Calculated properties

DD-PBE0 on HSE06 geometries gives a N_Si center in Si (charge 0, spin 1/2, about C3v symmetry, nucleus: Si with 4 Si at 2.32 to 2.35 Å, 2.32 Å from the atom with the most spin, mean of 3 alike) (remark: the isotropic part lacks core polarization) a ²⁹Si a_iso of 7.95 MHz and an anisotropic ²⁹Si hyperfine constant b (A∥ = a + 2b) of -1.38 MHz.